Crystal & Space group & Case & Method & Work function φ [eV] \\
\hline
(111) half-Heusler BiCuMg surface & - & top layer half a layer of Mg, then Bi & r²SCAN & 3.27 \\
(001) ordered CoGa0.5Al0.5 surface & P4/mmm & top layer half a layer of Co, then GaAl & r²SCAN & 4.25 \\